First-principles data

DyTiSbO6 in Pna2_1, #33
functional: r2SCAN meta-GGA
enthalpy of formation: -2.89 eV/atom

Ba2ZnWO6 in Fm-3m
functional: r²SCAN+U
enthalpy of formation: -2.70 eV/atom

Ti2Te3S3 in Pm, #6
functional: r²SCAN+rVV10
enthalpy of formation: -0.82 eV/atom

Sc4NbN5 in I4/m
functional: r2SCAN meta-GGA
enthalpy of formation: -2.02 eV/atom

HfNbPt6 in P6_3/mmc, #194
functional: r2SCAN meta-GGA
enthalpy of formation: -0.91 eV/atom

Ag2CdO4 in I41/amd
functional: r²SCANh
enthalpy of formation: -0.28 eV/atom

hexagonal GaP
functional: r²SCAN+rVV10
enthalpy of formation: -0.51 eV/atom
expt.: GaP (cubic, F-43m): formation enthalpy = -102 kJ/mol, or -0.529 eV/atom

W5N6 in P6_3/mcm, #193
functional: r²SCAN+rVV10
enthalpy of formation: -0.58 eV/atom

C15b NdMgNi4
functional: r2SCAN meta-GGA
enthalpy of formation: -0.27 eV/atom

Li2Au6In in P4_2/mnm, #136
functional: r2SCAN meta-GGA
enthalpy of formation: -0.36 eV/atom

KCa2LaF8 in P4/mmm, #123
functional: r2SCAN meta-GGA
enthalpy of formation: -4.09 eV/atom

Ni4Ge3Si in P2_1/m, #11
functional: r2SCAN meta-GGA
enthalpy of formation: -0.31 eV/atom

La6In11NbO28 in C2, #5
functional: r2SCAN meta-GGA
enthalpy of formation: -2.45 eV/atom

Si2Se in Cmcm, #63
functional: optB86b-vdW
enthalpy of formation: -0.15 eV/atom

PtInGe in Cmce, #64
functional: r2SCAN meta-GGA
enthalpy of formation: -0.41 eV/atom

LaNd3Ga4O12 in Pm
functional: r2SCAN meta-GGA
enthalpy of formation: -2.94 eV/atom